When Cl at the Σ5(001) twist GB in fcc Ir (with 1.35 solute atoms per square nanometre) is calculated with DFT (r2SCAN) (remark: this method missed its lab check), the segregation energy at the most stable site, relative to the most stable site in bulk Ir (negative = bound) is -2.05 eV.